Calculated properties

formula, symmetry, case, theory, remark, surface energy γ [J/m²]
CaNi₄Si₂, P4₂/mnm, "(0 0 1) face, film 9.0 angstroms in thickness", WC, doubtful: it includes the strain energy of another functional's geometry, 2.1
Co2AgCu, R3m, "(11-20) surface, 7.8 Å film", TM, doubtful: it includes the strain energy of another functional's geometry, 1.9
InSnSb, P6₃mc, "(112̄0) face, film 8.5 angstroms in thickness", SOGGA, doubtful: it includes the strain energy of another functional's geometry, 0.5
Hf₂Nb₃TiC₆, C2/m, "(1 0 0) face, film 14.3 angstroms in thickness", BEEF-vdW, doubtful: it includes the strain energy of another functional's geometry, 3.4
Y₃CuGa₂Al₃, P6̄2m, "(101̄0) face, film 6.0 angstroms in thickness", vdW-DF2, doubtful: it includes the strain energy of another functional's geometry, 1.0
perovskite CdSnO₃, -, "(0 0 1) face, film 11.0 angstroms in thickness", r²SCAN+rVV10, -, 1.6
Ta2NbW3Mo6, Immm, "(001) surface, 20.1 Å film", GGA-PBEsol, -, 3.2
Hg₂ZnTe₃, P3m1, "(112̄0) face, film 9.0 angstroms in thickness", HSE12s, doubtful: it includes the strain energy of another functional's geometry, 0.2